DFT results

According to r2SCAN+rVV10, the reaction Hf(acac)2* + F* + Sn(acac)2(g) → Hf(acac)3* + SnF(acac)(g) at a top Hf atom (originally bonded to 5 F and 1 O) on a-HfO$_2$ surface, F surface density 6.7 nm⁻² (surface area of 1.19 nm² per cell) (remark: not checked against measurements; a state may be metastable; crowded by its periodic images; one patch of a glass that a learned potential made; the surface is metastable, as it has a lower form) has a reaction energy of ligand uptake of -0.30 eV.

At the HSE06-D3(BJ)//r2SCAN+rVV10 level, the reaction Al(C2H5)2* + F* + Zn(C2H5)2(g) → Al(C2H5)3* + ZnF(C2H5)(g) at a top Al atom (originally bonded to 2 O and 2 F) on a-Al$_2$O$_3$ surface, F surface density 7.2 nm⁻² (surface area of 1.11 nm² per cell) (remark: not checked against measurements; a state may be metastable; one patch of a glass that a learned potential made; the surface is metastable, as it has a lower form) shows a reaction energy of ligand uptake of 2.17 eV.

At the RPBE//r2SCAN+rVV10 level, the reaction Si* + F* + HCl(g) → SiCl* + HF(g) at a top Si atom (originally bonded to 3 O and 1 F) on a-SiO$_2$ surface, F surface density 4.1 nm⁻² (surface area of 1.45 nm² per cell) (remark: not checked against measurements; one patch of a glass that a learned potential made) shows a reaction energy of ligand uptake of 0.52 eV.

At the ωB97M-V//r2SCAN+rVV10 level, the reaction ZrBr* + F* + HBr(g) → ZrBr2* + HF(g) at a top Zr atom (originally bonded to 6 F) on (100) surface of β-ZrF$_4$ (surface area of 1.54 nm² per cell) (remark: not checked against measurements; a state may be metastable) shows a reaction energy of ligand uptake of 0.33 eV.

According to rev-vdW-DF2//r2SCAN+rVV10, the reaction Hf(C2H5)* + F* + C2H6(g) → Hf(C2H5)2* + HF(g) at a top Hf atom (originally bonded to 6 F) on non-crystalline HfF$_4$ (surface area of 1.39 nm² per cell) (remark: not checked against measurements; one site of one small amorphous model) has a reaction energy of ligand uptake of 2.36 eV.

According to ωB97M-V//r2SCAN+rVV10, the reaction Zn* + Hdmae(g) → Zn(dmae)* + H* (on O) (dmae = 2-dimethylaminoethoxide) at a top Zn atom (originally bonded to 3 O) on adsorbate-free wurtzite ZnO(10$\bar{1}$0) (surface area of 1.34 nm² per cell) (remark: not checked against measurements) has a reaction energy of ligand uptake of -2.42 eV.

According to HSE06-D3(BJ)//r2SCAN+rVV10, the reaction ZrCl* + F* + HCl(g) → ZrCl2* + HF(g) at a top Zr atom (originally bonded to already come out onto the surface, 6.4 Å from its site, and has 6 F) on fluorinated monoclinic ZrO$_2$($\bar{1}$11) surface at a F coverage of 18.0 nm⁻² (for a reconstructed variant of the surface, lateral cell area 1.33 nm²) (remark: not checked against measurements; the surface has many rebuilt forms, and lower ones may exist; the surface is metastable, as it has a lower form) has a reaction energy of ligand uptake of 0.17 eV.

At the r2SCAN+rVV10 level, the reaction InCl3* + CO(g) → InCl3(CO)* at a top In atom (originally bonded to 5 O) on pristine bixbyite In$_2$O$_3$(111) surface (surface area of 1.78 nm² per cell) (remark: not checked against measurements; a state may be metastable; the last uptake includes an O atom's return to its site) shows a reaction energy of ligand uptake of 0.34 eV.

According to r2SCAN+rVV10, the reaction Ti(HCOO)2* + HCOOH(g) → Ti(HCOO)3* + H* (on O) at a top Ti atom (originally bonded to 5 O) on bare anatase TiO2(101) (1.55 nm² cell) (remark: not checked against measurements; a state may be metastable) has a reaction energy of ligand uptake of -0.88 eV.

According to RPBE//r2SCAN+rVV10, the reaction Al* + F* + SiH4(g) → AlH* + SiH3F(g) at a top Al atom (originally bonded to 5 F) on five-coordinate site of α-AlF$_3$(01$\bar{1}$2) (surface area of 1.92 nm² per cell) (remark: not checked against measurements; a state may be metastable) has a reaction energy of ligand uptake of 0.87 eV.

According to rev-vdW-DF2//r2SCAN+rVV10, the reaction Co* + H(Me2amd)(g) → Co(Me2amd)* + 0.5 H2(g) (Me2amd = N,N'-dimethylacetamidinate) at the added Co atom (originally bonded to 3 Co) on Co(0001) with an adatom (surface area of 1.31 nm² per cell) (remark: not checked against measurements; a state may be metastable) has a reaction energy of ligand uptake of -1.46 eV.

According to RPBE//r2SCAN+rVV10, the reaction Zr* + F* + H(Me2amd)(g) → Zr(Me2amd)* + HF(g) (Me2amd = N,N'-dimethylacetamidinate) at a top Zr atom (originally bonded to 6 F) on (100) surface of β-ZrF$_4$ (surface area of 1.54 nm² per cell) (remark: not checked against measurements) has a reaction energy of ligand uptake of 0.77 eV.

At the rev-vdW-DF2//r2SCAN+rVV10 level, the reaction Ga* + F* + Hhfac(g) → Ga(hfac)* + HF(g) at a top Ga atom (originally bonded to 6 F) on GaF3(01-12) at its sixfold site (2.01 nm² cell) (remark: not checked against measurements) shows a reaction energy of ligand uptake of -0.61 eV.

At the HSE06-D3(BJ)//r2SCAN+rVV10 level, the reaction ZnI* + F* + HI(g) → ZnI2* + HF(g) at a top Zn atom (originally bonded to 5 F) on (110)-oriented ZnF$_2$ surface (surface area of 1.65 nm² per cell) (remark: not checked against measurements; a state may be metastable) shows a reaction energy of ligand uptake of -0.33 eV.